* LiLa2TaO6 (space group P21/c), +2% biaxial strain in the (001) plane, other dimensions held: DFT (PBEsol) mean nearest-neighbor separation 2.092 angstrom, minimum distance from O to its nearest neighbors 1.993 angstrom, distance from O to its farthest first-shell neighbor 2.456 angstrom
* α-rhombohedral boron, [1-100] axis strained by +1.5%, remaining dimensions unchanged: DFT (r2SCAN) mean nearest-neighbor separation 1.724 angstrom, minimum distance from B to its nearest neighbors 1.670 angstrom, distance from B to its farthest first-shell neighbor 2.056 angstrom
* VHfSi2 (space group Pmmm), on the lattice of VTiSi2: DFT (LDA) mean nearest-neighbor separation 2.525 angstrom, average distance from the Hf site to its 12 nearest neighbors 2.657 angstrom
* lutetium tantalate (space group Pnc2), in the ScTaO4 lattice: DFT (PBEsol) mean nearest-neighbor separation 1.933 angstrom
* Au3CuSn4 (space group P2/m), +3% uniaxial strain along [001], other dimensions held: DFT (r2SCAN) mean nearest-neighbor separation 2.760 angstrom, minimum distance from Au to its nearest neighbors 2.728 angstrom, distance from Au to its farthest first-shell neighbor 3.006 angstrom
* hafnium zirconium carbide (HfZr3C4) (space group Pm-3m), [111] axis strained by +2%, remaining dimensions unchanged: DFT (r2SCAN) mean nearest-neighbor separation 2.362 angstrom, minimum distance from Hf to its nearest neighbors 2.362 angstrom, distance from Hf to its farthest first-shell neighbor 2.362 angstrom
* VTe2, sheet: DFT (PBEsol) mean nearest-neighbor separation 2.675 angstrom, distance between the outermost atomic planes 3.473 angstrom, lattice constant a 3.525 angstrom, average distance from the V site to its 6 nearest neighbors 2.675 angstrom
* KAu3O2 (space group P-3m1), on the lattice of RbAu3O2: DFT (PBE) mean nearest-neighbor separation 2.341 angstrom, average distance from the K site to its 18 nearest neighbors 3.908 angstrom
* BeCl2 (space group Ibam), on the lattice of BeBr2: r²SCAN+D3(BJ) mean nearest-neighbor separation 2.056 angstrom, average distance from the Cl site to its 2 nearest neighbors 2.056 angstrom
* ZrTi2Nb2N5 (space group R3m), -3.6% uniaxial strain along [0001], other dimensions held: DFT (r2SCAN) mean nearest-neighbor separation 2.152 angstrom, minimum distance from Zr to its nearest neighbors 2.224 angstrom, distance from Zr to its farthest first-shell neighbor 2.226 angstrom
* 4H-germanium (space group P63/mmc), under biaxial strain of +3% in the (10-10) plane, other dimensions fixed: DFT (PBEsol) mean nearest-neighbor separation 2.491 angstrom, minimum distance from Ge to its nearest neighbors 2.491 angstrom, distance from Ge to its farthest first-shell neighbor 2.544 angstrom
* nickel indium arsenide (Ni6InAs) (space group P4/mmm), under biaxial strain of -1.5% in the (001) plane, other dimensions fixed: DFT (PBE) mean nearest-neighbor separation 2.509 angstrom, minimum distance from In to its nearest neighbors 2.557 angstrom, distance from In to its farthest first-shell neighbor 2.650 angstrom
* FeNi intermetallic (space group P4/mmm), in the FePt lattice: DFT (PBEsol) mean nearest-neighbor separation 2.664 angstrom, average distance from the Ni site to its 12 nearest neighbors 2.672 angstrom
* PtRuGeSi (space group P21), in the PtNiGeSi lattice: DFT (PBE) mean nearest-neighbor separation 2.410 angstrom, average distance from the Ru site to its 12 nearest neighbors 2.748 angstrom
* cesium rubidium chloride (Cs3RbCl4) (space group Cmmm), [010] axis strained by +2%, remaining dimensions unchanged: DFT (PBE) mean nearest-neighbor separation 3.582 angstrom, minimum distance from Cl to its nearest neighbors 3.563 angstrom, distance from Cl to its farthest first-shell neighbor 4.316 angstrom
* SnSi5C6 (space group P3m1), under biaxial strain of +2.25% in the (0001) plane, other dimensions fixed: DFT (PBE) mean nearest-neighbor separation 1.920 angstrom, minimum distance from C to its nearest neighbors 1.868 angstrom, distance from C to its farthest first-shell neighbor 2.084 angstrom
* cobalt dichloride, atomically thin sheet, uniaxial strain of +2% in the sheet plane, transverse to the shortest primitive vector: DFT (PBE) mean nearest-neighbor separation 2.437 angstrom, distance between the outermost atomic planes 2.635 angstrom, minimum distance from Cl to its nearest neighbors 2.437 angstrom, distance from Cl to its farthest first-shell neighbor 2.469 angstrom, resulting in-plane strain in the transverse direction -0.724 %
* SnGeSi8 (space group R3m), under biaxial strain of +1.5% in the (0001) plane, other dimensions fixed: DFT (PBE) mean nearest-neighbor separation 2.409 angstrom, minimum distance from Sn to its nearest neighbors 2.536 angstrom, distance from Sn to its farthest first-shell neighbor 2.631 angstrom
* 2H-copper indium oxide (space group P63/mmc), under biaxial strain of +3.6% in the (0001) plane, other dimensions fixed: DFT (PBE) mean nearest-neighbor separation 1.965 angstrom, minimum distance from Cu to its nearest neighbors 1.864 angstrom, distance from Cu to its farthest first-shell neighbor 1.864 angstrom
* LuNbSi2 (space group Pmc21), on the lattice of ScNbSi2: DFT (PBE) mean nearest-neighbor separation 2.534 angstrom, average distance from the Lu site to its 7 nearest neighbors 2.727 angstrom
* ScAlO3, sheet: DFT (PBEsol) mean nearest-neighbor separation 1.904 angstrom, distance between the outermost atomic planes 4.474 angstrom, lattice constant a 3.113 angstrom, average distance from the Sc site to its 4 nearest neighbors 1.931 angstrom
* Pt3Cd3Ga2 intermetallic (space group Pmm2), in the Pt3Zn3Ga2 lattice: DFT (PBE) mean nearest-neighbor separation 2.663 angstrom, average distance from the Cd site to its 12 nearest neighbors 2.787 angstrom
* alpha-cuprous aluminum chloride, shear strain of +1.5% between the [001] and [110] directions: DFT (PBEsol) mean nearest-neighbor separation 2.181 angstrom, minimum distance from Cl to its nearest neighbors 2.157 angstrom, distance from Cl to its farthest first-shell neighbor 2.297 angstrom
* Sn4SSe7 (space group C2), in the Ge4SSe7 lattice: DFT (r2SCAN) mean nearest-neighbor separation 2.490 angstrom, average distance from the Sn site to its 4 nearest neighbors 2.505 angstrom
* Mo4SSeTe6, sheet, +1.5% biaxial strain in its plane: DFT (PBEsol) mean nearest-neighbor separation 2.617 angstrom, distance between the outermost atomic planes 10.31 angstrom, minimum distance from Te to its nearest neighbors 2.675 angstrom, distance from Te to its farthest first-shell neighbor 2.829 angstrom
* niobium molybdenum nitride (NbMoN2) (space group P-3m1), [0001] axis strained by -3%, remaining dimensions unchanged: DFT (PBEsol) mean nearest-neighbor separation 2.149 angstrom, minimum distance from Nb to its nearest neighbors 2.176 angstrom, distance from Nb to its farthest first-shell neighbor 2.176 angstrom
* NbTi3Al4 intermetallic (space group Pmmm), in the NbTi3Si4 lattice: DFT (PBEsol) mean nearest-neighbor separation 2.590 angstrom, average distance from the Al site to its 12 nearest neighbors 2.751 angstrom
* Al6Ga2P7N (space group Cm), +3% shear strain between [001] and [010]: DFT (PBE) mean nearest-neighbor separation 2.236 angstrom, minimum distance from Al to its nearest neighbors 1.953 angstrom
* cadmium zinc oxide (CdZn3O4), atomically thin sheet: DFT (PBEsol) mean nearest-neighbor separation 1.981 angstrom, distance between the outermost atomic planes 1.245 angstrom, lattice constant a 4.084 angstrom, lattice constant b 7.566 angstrom, average distance from the Zn site to its 4 nearest neighbors 2.027 angstrom
* trigonal Se (space group P3221), -2.25% uniaxial strain along [11-20], other dimensions held: r²SCAN+D3(BJ) mean nearest-neighbor separation 2.385 angstrom, minimum distance from Se to its nearest neighbors 2.384 angstrom, distance from Se to its farthest first-shell neighbor 2.387 angstrom
* cobalt nickel silicide (CoNi4Si10) (space group Immm), under biaxial strain of -3% in the (100) plane, other dimensions fixed: DFT (PBEsol) mean nearest-neighbor separation 2.253 angstrom, minimum distance from Ni to its nearest neighbors 2.251 angstrom, distance from Ni to its farthest first-shell neighbor 2.293 angstrom
* yttrium indium aluminum nitride (YInAlN3) (space group P21), shear strain of +3.6% between the [100] and [010] directions: DFT (PBEsol) mean nearest-neighbor separation 1.996 angstrom, minimum distance from N to its nearest neighbors 1.877 angstrom, distance from N to its farthest first-shell neighbor 1.922 angstrom